Calculated properties

formula & method & binding energy of the lowest direct exciton [eV] & refractive index at 589 nm with excitons & experiment \\
\hline
cubic perovskite KZnF₃ & HSE06+BSE & 1.131 & 1.551 & refractive index 1.53 (at 589 nm) \\